Simulation summary

formula  case  functional  remark  E_c − ε(1+/1-) [eV]
substitutional nitrogen impurity (N_O) in low-density (5.53 g cm⁻³) amorphous InGaZnO4  O site with d(O–Zn) = 1.96 Å and d(O–In) = 2.05, 2.07 Å in the defect-free cell  DFT-HSE06  a learned potential made the glass; not checked against measurements, and a related check on crystals missed; the RPA puts such levels lower in energy; one site in one model; includes a lasting rearrangement of the glass  1.07